When the (001) surface of stishovite (SiO2) in P42/mnm (4.0 Å film) is calculated with HSE06@PBE, the electron affinity is 4.37 eV. Measurements on SiO2 (amorphous) find an electron affinity of 0.9 eV (298 K). When the (0001) surface of SiSn in P-6m2 (13.9 Å film, hydrogen-capped) is calculated with PBEsol, the electron affinity is 4.10 eV. When the trigonal Zn3HgS4(11-20) surface in P3m1 (7.7 Å thick film) is calculated with PBEsol, the electron affinity is 4.08 eV. When the trigonal AlGa3N4(11-20) surface in P3m1 (7.9 Å thick film) is calculated with rev-vdW-DF2, the electron affinity is 4.11 eV. When the orthorhombic SnSi3(100) surface in Pmn21 (H-terminated 8.1 Å slab) is calculated with r²SCAN, the electron affinity is 3.46 eV. We ran LAK on the rock-salt MgO(110) surface (18.0 Å thick film) and found that its electron affinity is 2.42 eV. Experiment gives MgO (rocksalt, Fm-3m) an electron affinity of 0.85 eV (300 K). We ran PBE on the β-Sn3N4(0001) surface (6.9 Å thick film) and found that its electron affinity is 5.10 eV. When the 6H-ZnS(10-10) surface (4.4 Å thick film) is calculated with LDA, the electron affinity is 4.57 eV. As measured, ZnS (zincblende, F-43m) has an electron affinity of 3.9 eV. When the α-CdSO4(100) surface in Pmn21 (9.9 Å thick film) is calculated with r2SCAN+D4, the electron affinity is 4.60 eV. We ran r2SCAN+rVV10 on a neutral selenium vacancy (site 3 of 3) in a sheet of As4S3Se3 (30 atoms per supercell) (remark: doubtful) and found that its electron affinity is 4.26 eV. We ran r²SCAN on an ultrathin sheet of 1T-PtSe2 in P-3m1 (2 ML) and found that its electron affinity is 4.69 eV. We ran WC on the hexagonal CaKCO3F(11-20) surface in P-6m2 (5.2 Å thick film) and found that its electron affinity is 0.94 eV. When the anti-CdCl2-type Cs2O(11-20) surface (10.3 Å thick film) is calculated with SCAN, the electron affinity is 1.13 eV. Measurements on Cs2O (R-3m) find an electron affinity of 0.6 eV (n-type). When an ultrathin sheet of rhombohedral CdCl2 in R-3m (5 ML) is calculated with r2SCAN+D4, the electron affinity is 4.03 eV. When a (001) slab of altaite (PbTe) (16.1 Å thick film) is calculated with rev-vdW-DF2, the electron affinity is 3.93 eV. Experiment gives PbTe (Fm-3m) an electron affinity of 4.6 eV. When an ultrathin sheet of β-GaSe in P63/mmc (3 ML) is calculated with r²SCAN, the electron affinity is 3.69 eV. When GaSe (phase not stated) is measured, the electron affinity is 3.35 eV. We ran SCAN on the trigonal CdMgSe2(11-20) surface in P3m1 (8.6 Å thick film) and found that its electron affinity is 3.93 eV. We ran SCAN on an ultrathin sheet of Sc4S3Se3 and found that its electron affinity is 5.02 eV. We ran PBEsol on the (001) surface of GeSiO4 in P21 (21.1 Å film) and found that its electron affinity is 5.26 eV. When the (10-11) surface of R8 Si in R-3 (19.8 Å film, hydrogen-capped) is calculated with HSE06, the electron affinity is 3.84 eV. When the monoclinic GaIn3P4(010) surface in Cm (10.2 Å thick film) is calculated with PBE+D3, the electron affinity is 4.14 eV. We ran PBE+D3(BJ) on an ultrathin sheet of 3R-MoS2 (1-layer) and found that its electron affinity is 4.10 eV. In the lab, MoS2 (P63/mmc) shows an electron affinity of 4 eV. We ran BLYP on the rhombohedral Al4C3(11-20) surface (5.0 Å thick film) and found that its electron affinity is 3.87 eV. We ran LDA on a sheet of As2S3 in P-1 (2 layers) and found that its electron affinity is 3.63 eV. When the monoclinic Al2In2PAs3(010) surface in Cm (10.3 Å thick film) is calculated with LDA, the electron affinity is 4.42 eV. We ran r2SCAN+rVV10 on a sheet of Sn3S2Se4 in R3 (1 layer) (remark: doubtful) and found that its electron affinity is 5.29 eV. When the monoclinic CaBa2B2O6(100) surface in C2/m (8.4 Å thick film) is calculated with HSE06@PBE, the electron affinity is 0.86 eV. When the trigonal Mg3HgS3Se(11-20) surface in P3m1 (4.1 Å thick film) is calculated with WC, the electron affinity is 3.21 eV. When a neutral aluminum vacancy (next to 1 Al and 3 Se) in a sheet of Al2SeS (36 atoms per supercell) is calculated with HSE06 (remark: doubtful), the electron affinity is 5.73 eV. When a sheet of WMoTe4 in Cm (2 layers) is calculated with BLYP (remark: doubtful), the electron affinity is 3.50 eV. When a sheet of Janus SnSSe in P3m1 (2 layers) is calculated with LDA (remark: doubtful), the electron affinity is 5.26 eV. When the (11-20) surface of Hg2SSe in P3m1 (4.3 Å film) is calculated with PBE, the electron affinity is 3.97 eV.